Within PET-OMat-S (machine-learned potential), Co3PdNi2 (Amm2, no. 38) (remark: without LO-TO splitting) is found to have a highest optical phonon frequency at Γ of 271 1/cm.